DFT results

## [Cu(C₅HF₆O₂)(H₂O)₂]⁰(aq), distorted tetrahedral, singlet, ligand bound by 2 carbonyl O; ligand, in any protonation state: hexafluoroacetylacetonate
ωB97M-V/SMD//B3LYP-D4 with no outer waters results
lowest Wiberg bond order from Cu to the ligand's carbonyl O: 0.12
highest Wiberg bond order from Cu to the ligand's carbonyl O: 0.13
lowest Cu–O(H2O) WBI: 0.09
Cu–H₂O Wiberg bond order (highest value): 0.12